Simulation summary

Tl2SCl4IBr (space group #107), lattice parameters set to Cs2SCl4IBr values by GW (G0W0@HSE06) → calculated band gap 3.34 eV
ordered AlGe0.5Si0.5 (space group #8) by HSE06 → calculated band gap 0.00 eV